First-principles data

Task: estimate the r2SCAN+rVV10 result for the band of the O-H stretch of hydrogen-bonded OH bonded to two Al (the highest in wavenumber of 3 such; one mode per cell) at the reacting site after the step O-H* + MoF6 → O-MoF5* + HF on hydroxylated α-Al2O3(0001), with 15.3 bridging OH per nm² (1.4 nm² cell) (remark: such values missed their lab check in r2SCAN+rVV10; the product may have lower forms; rough for a hydrogen-bonded group).
Answer: anharmonic wavenumber (Morse estimate) 3635 cm-1

Q: What does r2SCAN+rVV10 give for the band of the O-H stretch of hydrogen-bonded OH bonded to Si (one mode per cell) at the reacting site after the step Hf-O-H* + SiH3(NiPr2) → Hf-O-SiH3* + HNiPr2 (earlier: HfCl4 binds at O-H and loses Cl as HCl, then H2O replaces the grafted group's Cl with OH, releasing HCl (three times)) on α-cristobalite SiO2(101) with 4.9 single silanols per nm² (1.6 nm² cell) (remark: such values missed their lab check in r2SCAN+rVV10; the product may have lower forms; rough for a hydrogen-bonded group)?
A: The anharmonic wavenumber (Morse estimate) is 3144 cm-1.

Q: What does r2SCAN+rVV10 give for the band of the O-H stretch of hydrogen-bonded OH bonded to two Hf (the 3rd highest in wavenumber of 3 such; one mode per cell) at the reacting site after the step (O)2HfCl2* + H2O → (O)2HfCl(OH)* + HCl (earlier: HfCl4 binds at O-H and loses Cl as HCl, then the grafted group loses Cl as HCl to another O-H) on hydroxylated monoclinic HfO2(-111) with terminal and bridging OH densities of 2.3 and 2.3 nm⁻² respectively (supercell cross-section 1.3 nm²) (remark: such values missed their lab check in r2SCAN+rVV10; the product may have lower forms; rough for a hydrogen-bonded group)?
A: The anharmonic wavenumber (Morse estimate) is 2816 cm-1.

Task: estimate the r2SCAN+rVV10 result for the band of the N-H stretch of hydrogen-bonded NH3 bonded to Ga (mixed with the N-H stretch of hydrogen-bonded NH2 bonded to Ga; the highest in wavenumber of 3 such; 3 modes per cell) on GaN(0001) surface with 75% of the surface Ga sites terminated by NH2 and 25% by NH3 (supercell cross-section 1.0 nm²) (remark: the slab has an unscreened polarization field; rough for a hydrogen-bonded group).
Answer: anharmonic wavenumber (Morse estimate) 3166 cm-1

Task: estimate the r2SCAN+rVV10 result for the band of the O-H stretch of hydrogen-bonded OH bonded to two Ga (the 3rd highest in wavenumber of 4 such; 2 modes per cell) on hydroxylated β-Ga2O3(010), with 5.8 terminal OH and 5.8 bridging OH per nm² (1.4 nm² cell) (remark: such values missed their lab check in r2SCAN+rVV10; noisy force constants; rough for a hydrogen-bonded group).
Answer: anharmonic wavenumber (Morse estimate) 2997 cm-1

Q: What does r2SCAN+rVV10 give for the band of the antisymmetric N-H stretch of NH2 bonded to Hf and Si (mixed with the N-H stretch of weakly hydrogen-bonded NH bonded to two Si; one mode per cell) at the reacting site after the step N-H* + Hf(NEtMe)4 → N-Hf(NEtMe)3* + HNEtMe on β-Si3N4(0001) surface terminated with 6.0 NH2 and 6.0 NH per nm² (supercell cross-section 1.5 nm²) (remark: such values missed their lab check in r2SCAN+rVV10; the product may have lower forms; rough for a hydrogen-bonded group)?
A: The anharmonic wavenumber (Morse estimate) is 3367 cm-1.